compound  space group  method  volume [A^3/atom]
CdMg2Zn2SeTe4  #8  DFT (PBEsol)  30.0